Computed values

## Ru(0001) (clean surface), reaction Hf(OiPr)4 → C12H27HfO4* + H* (by C-H scission; Hf(OiPr)4 = tetraisopropoxohafnium) at a full inhibitor layer of butanethiol (bound by BuSH → C4H9S* + ½ H2; 5.7 per nm²), less one molecule per cell,, 1.57 nm² periodic slab model
optB88-vdW//r2SCAN+rVV10 results
remark: not checked against measurements
reaction energy from the separated reactants to the adsorbed products: -0.34 eV

## LaNiGa (P21/c, no. 14), r2SCAN-optimized geometry with lattice parameters a < b < c
LAK results
ρ0λ from the directionally averaged conductivity in the constant-mean-free-path approximation: 33.8 ×10⁻¹⁶ Ω m²

## low-density a-InGaZnO4 model with ρ = 5.24 g·cm⁻³, In atom (with a share of the trapped electrons; neighbours O at 2.10, 2.12 and 2.19 Å; nearest metal Zn at 2.53 Å; 1.8 Å from the defect) at an O vacancy (charge 0; the missing O was bonded to 2 In and 1 Zn; nearest metals In at 1.8 Å, Zn at 2.1 Å, In at 2.5 Å, Ga at 3.1 Å and Ga at 3.6 Å)
HSE06 ΔSCF on r2SCAN geometries results
remark: not checked against measurements; a learned potential made the glass
In 3d XPS binding energy shift vs. the mean over In atoms in the defect-free film: 0.06 eV

## reaction CoCp(CO)2* → Co(cyclo[CCHCHCHCH])(CO)2* + H* on Si-terminated CoSi2(111)
optB88-vdW//rev-vdW-DF2 results
remark: this method puts whole depositions too far uphill
ΔEr (each adsorbed species calculated separately): 0.01 eV

## TaN(100) (cubic, clean, distorted), O atom (bonded to H and C, and to Ta of the surface; donating an H bond to O) of intact adsorbed hexafluoroacetylacetone (enol), surface concentration Γ = 0.65 nm⁻²
RPBE ΔSCF on r2SCAN+rVV10 geometries results
remark: not checked against measurements; the thin slab distorts; the surface is metastable, as it has a lower form; the slab is probably too thin, so it may be 0.4 eV off
core-level O 1s binding-energy shift (relative to O bonded to H and C in gaseous Hhfac, after adding the adsorbate-free surface's work function): -3.37 eV

## clean Si(001)-2×1, band of the bend of SiH bonded to three Si (the lower in wavenumber of 2 such; one mode per cell) at the reacting site after the step BH3(g) → BH2* + H* (at the two atoms of one dimer (bare Si and bare Si)), 2.4 nm² cell
rev-vdW-DF2 results
remark: not checked against measurements; the product may have lower forms
surface-normal component of the infrared intensity per cell: 0.4 km/mol

## single Na atom on S-deficient freestanding monolayer 1T-ZrS2, with a closest pair of S atoms removed from the top and bottom surfaces
HSE06+rVV10 on r2SCAN+rVV10 geometries results
remark: the same calculation in r2SCAN+rVV10 missed its lab check; the empty opening is metastable; a site away from the opening is lower
binding strength at the deepest site, measured from the isolated atom (positive if bound): 2.32 eV
energy at the global minimum site vs. adatom on the pristine sheet: 0.13 eV

## [Ru(C8H5O4)(OH)(H2O)4]⁺ in aqueous solution, octahedral, doublet, ligand bound by 1 carboxyl O, protonated at carboxyl O; ligand, in any protonation state: phthalate
B3LYP-D4/C-PCM with no outer waters results
internuclear distance between the most positively charged H and the O bonded to it: 0.973 angstrom
zero-point energy correction: 619.8 kJ/mol
co-ordination number of the ruthenium centre: 6

## the gas-phase reaction BiH2(OH) → BiH + H2O
CCSD(T)//PBE0-D3(BJ) results
remark: not checked against measurements; spin-orbit coupling is treated only roughly
298 K reaction enthalpy: -12.5 kJ/mol

## non-crystalline Ga-Zn oxide of metal composition Ga:Zn = 5:1, O atom (bonded to 2 Ga and 1 Zn at 1.84 to 2.09 Å), undefected host, quenched structure no. 1
r2SCAN with semicore states results
remark: such values missed their lab check; a learned potential made the glass
¹⁷O C_Q: 5.63 MHz

## CH2CH* → CH2C* + H* on Cu(111)
rev-vdW-DF2 results
remark: this method missed its lab check
energy barrier for the surface reaction from the adsorbed initial state: 0.95 eV

## the gas-phase dissociative electron attachment e⁻ + BOF → BO + F⁻
B2GP-PLYP-D3(BJ)//ωB97X-D3(BJ) results
remark: not checked against measurements
thermodynamic threshold energy at 0 K: 3.51 eV

## TiN(111) slab capped by a complete O plane in place of the next N plane, with one O–H bond per three capping O atoms
r2SCAN on r2SCAN+rVV10 geometries results
remark: an idealized termination
electron work function: 3.5 eV

## amorphous In-Ga-Zn oxide (In:Ga:Zn = 5:1:6), O atom (bonded to 2 In and 1 Zn at 1.92 to 2.14 Å), defect-free, quenched sample 4
HSE06 on r2SCAN geometries results
remark: such values missed their lab check; a learned potential made the glass
¹⁷O C_Q: 4.88 MHz

## the gas-phase reaction ZnMe(OH) → Zn(OH) + Me
ωB97M(2)//PBE0-D3(BJ) results
remark: the same calculation in ωB97M-V missed its lab check
BDE at 298 K: 321.9 kJ/mol

## the aqueous cleavage of the Si-N bond of SiF3-NHSiH3 (a cluster model of silicon nitride) by HF2⁻, 3 further explicit waters, etchant at 1 mol/L, associative path
DLPNO-CCSD(T)/CBS//B3LYP-D4 plus ωB97M-V/SMD solvation results
remark: this method missed its lab check; in ωB97M-V/SMD it lies below a neighboring minimum, so is no barrier from that side
ΔG(separated reactants → TS2) at 25 °C (H transfer): -7.9 kJ/mol